DFT results

| crystal | space group | method | energy of mixing ΔE<sub>mix</sub> (reference states: HgTe and HgSe, both in space group F-43m) [meV per atom] |
|---|---|---|---|
| tetragonal ordered HgTe<sub>0.5</sub>Se<sub>0.5</sub> | P-4m2, No. 115 | PBEsol+D3(BJ) | 10.18 |